First-principles data

Within r²SCAN, NaTl2Al3F12 (R-3m) is found to have an ab-plane hole mass of 21 m_e and a m*h,∥c of 12 m_e.
Within r²SCAN, Na2SrMg(PO4)2 (C2/c) is found to have an effective hole mass mh parallel to [101] of 3.5 m_e, an effective mass of holes in the b direction of 6.7 m_e and an effective mass of holes at an angle of 21° to [10−1] of 23 m_e.
BaTi(PO4)2 (C2/m) was studied in r²SCAN, where its effective mass of holes in the b direction equals 1.4 m_e, its mh at 34° to [001] equals 2.7 m_e and its hole effective mass at 34 degrees from the direction perpendicular to the bc plane equals 23 m_e.
Within r²SCAN, Mg2GaNbN4 (Pmn21) is found to have a m*h,∥c of 2.0 m_e, a hole effective mass along the a axis of 2.1 m_e and an effective mass of holes in the b direction of 2.7 m_e.
Pa2O2Se2S (R-3m) was studied in r2SCAN+rVV10, where its ab-plane hole mass equals 0.65 m_e and its m*h,∥c equals 2.0 m_e.
Within r²SCAN, CaPu(PO4)2 (C2/m) is found to have an effective mass of holes in the b direction of 5.5 m_e, a hole effective mass at 18 degrees from the direction perpendicular to the bc plane of 7.8 m_e and a mh at 18° to [001] of 17 m_e.
ScSnO2F (P4mm) was studied in r²SCAN, where its ab-plane hole mass equals 1.2 m_e and its m*h,∥c equals 2.9 m_e.
Within r2SCAN+rVV10, ordered Cs0.5Li1.5NpS3 (C2/m) is found to have an effective mass of holes in the b direction of 0.84 m_e, a hole effective mass along the a axis of 4.6 m_e and a hole effective mass perpendicular to the ab plane of 47 m_e.